First-principles data

Within HSE, NaTaW3O12 (space group C2/c) is found to have a theoretical least direct gap of 4.58 eV, a density of 5.76 g/cm³ and an energy above competing phases of 13 meV/atom.

Within HSE, Li2PbTeO6 (space group Pnn2, #34) is found to have a theoretical least direct gap of 2.71 eV and a theoretical band gap with spin-orbit coupling of 2.70 eV.

Within HSE, KYO2 (potassium yttrium oxide) (space group R-3m, #166) is found to have a theoretical least direct gap of 5.87 eV.

Ga2SiO4 (space group Pna21, #33) was studied in HSE, where its theoretical least direct gap equals 3.66 eV and its theoretical band gap with spin-orbit coupling equals 3.41 eV.

Be2PCl (space group Pna21, #33) was studied in HSE, where its theoretical least direct gap equals 4.43 eV, its density equals 1.87 g/cm³ and its energy above competing phases equals 140 meV/atom.

K3Mo4O12 (space group R-3) was studied in HSE, where its theoretical least direct gap equals 2.95 eV, its density equals 3.18 g/cm³ and its energy above competing phases equals -4 meV/atom.

Within HSE, Ba3ScHfZrO8F (space group Amm2, #38) is found to have a theoretical least direct gap of 5.11 eV, a density of 6.64 g/cm³ and an energy above competing phases of 24 meV/atom.

B4AsP3 (space group P3m1, #156) was studied in HSE, where its theoretical least direct gap equals 3.39 eV and its theoretical band gap with spin-orbit coupling equals 1.55 eV.